Calculated properties

CuGe$_{2}$Mg$_{4}$Pt [P$\bar{6}$m2] by GGA-PBEsol -> mean density of states in a window of roughly ±0.2 eV centred on E$_{F}$ 0.348 states/eV per atom, G$_{Hill}$ 33.80 GPa, isotropic Young's modulus in the Voigt–Reuss–Hill (VRH) scheme 88.68 GPa, elastic modulus C$_{11}$ 143.0 GPa, elastic modulus C$_{12}$ 94.54 GPa, elastic modulus C$_{13}$ 34.35 GPa
B$_{4}$CaV [P6/mmm] by HSE -> mean density of states in a window of roughly ±0.2 eV centred on E$_{F}$ 0.347 states/eV per atom, G$_{Hill}$ 193.0 GPa, isotropic Young's modulus in the Voigt–Reuss–Hill (VRH) scheme 434.7 GPa, elastic modulus C$_{11}$ 513.1 GPa, elastic modulus C$_{12}$ 69.79 GPa, elastic modulus C$_{13}$ 51.64 GPa